Calculated properties

## RbBa2ReO6 (P21/c)
DFT-r2SCAN results
net magnetic moment: 0.00 μB/atom

## Cu3AuGaAl3O8 (R-3m)
DFT-r2SCAN results
shear modulus: 83 GPa
Young's modulus: 218 GPa

## LiMgHf2HgB7 (P-3m1)
DFT-r2SCAN results
density: 8.29 g/cm³
cohesive energy: 5.61 eV/atom
states at Fermi level: 0.106 per eV per atom

## P15S2 (Pc)
r2SCAN+rVV10 results
formation energy: -0.01 eV/atom

## Y3BiO6 (Ia-3)
DFT-HSE06 results
volume: 15.4 Å³/atom

## MnGa2AlO6 (P-1)
DFT-HSE06 results
largest atomic moment: 3.29 μB
magnetisation: 0.00 T
lead of parallel spins over the best other order: -14 meV per magnetic atom

## β-AgAlO2, Be_{Al}
derived from HSE06, and from the study of a defect (r2SCAN+rVV10, against HSE06's band edges) results
distance of the dopant's acceptor level from the nearer band edge: 1.19 eV

## Hg4Ti6Ta4O25 (C2)
r2SCAN+U results
bulk modulus: 98 GPa